DFT results

Calculations on Ge2 Si7 Sn7 in P3m1 (at p = 1 GPa) with r2SCAN meta-GGA yield an electronic density of states near the Fermi level (within about 0.4 eV) of 0.137 states/eV per atom.

Calculations on Mo3 N2 W1 in P4̄m2 (P4̄m2 ordered phase, 50% dissimilar pairs) with r2SCAN meta-GGA yield an electronic density of states near the Fermi level (within about 0.4 eV) of 0.597 states/eV per atom and an energy relative to the Pmm2 ordering of -0.780 meV per atom.